{"formula": "amorphous SiO2 slab bearing 4.1 OH per square nanometer of surface", "case": "band of the rock of CH3 bonded to Si (mixed with the symmetric Si-O stretch of O bonded to two Si; the highest in wavenumber of 3 such; 2 modes per cell) at the reacting site after the step O-H* + O-SiMe2(NMe2)* → (O)2SiMe2* + HNMe2 (earlier: SiMe2(NMe2)2 binds at O-H and loses NMe2 as HNMe2), 1.5 nm² cell", "xc": "PBEsol", "remark": "not checked against measurements; one small patch, and a learned potential made the glass; the product may have lower forms", "integrated IR absorption intensity per cell, polarised along the surface normal [km/mol]": 4.3}